First-principles data

* Zr4CN3 (R-3m): PBE density of states within about 0.4 eV of the Fermi level 0.301 states/eV per atom
* Ge3N4 (germanium nitride) (No. 159), C_N (site 1 of 4), site fraction 1/16: mBJ (remark: doubtful) theoretical widest gap near the Fermi level 2.818 eV
* Ta3VNb2N6 (No. 157): TPSS volume 11.4 Å³/atom
* Al2S3 (aluminum sulfide) (No. 167), (0001) surface, 5.4 Å thin film: optB86b-vdW (remark: doubtful: it includes the strain energy of another functional's geometry) surface energy 0.65 J/m2
* ordered W0.25Mo0.75O3 (No. 38), free-standing 2D crystal, 2-layer: LDA cleavage energy 0.47 J/m2
* Si2CGe (No. 31), (100) surface, 10.0 Å thin film: MACE-MPA-0 (machine-learned potential) surface energy 0.78 J/m2
* ScCuTe2 (P3m1), (11-20) surface, 8.5 Å film: HSE03 electron affinity 3.75 eV
* ordered RbBr0.5I0.5 (No. 123), (110) surface, 7.1 Å thin film: PBEsol mean distance to the nearest neighbour 3.440 Å, distance between the film's outermost nuclei 3.810 Å, shortest distance between two atoms 3.332 Å
* vacancy-ordered double perovskite cesium hexabromoplatinate (No. 225), (110) surface, 11.3 Å thin film: PBE0@PBE electron affinity 4.45 eV
* LaGaAl, (100) slab, ca. 13 Å thick, in the ordered crystal's own setting: LDA (VWN) density of states within about 0.2 eV of the Fermi level 0.968 states/eV per atom
* 2H-lanthanum dibromide, Ti_La, site fraction 1/8: PBE+D3(BJ) lattice constant a 3.999 Å, lattice constant c 13.70 Å, mean distance from the doped site to its 6 nearest neighbours 2.754 Å, change in volume per atom -3.512 %
* beta-lithium antimonide, Va_Sb^{0}, 32-atom cell, Sb-rich growth conditions: PBEsol+D3(BJ) (remark: doubtful: it includes the strain energy of another functional's geometry) defect formation energy 3.94 eV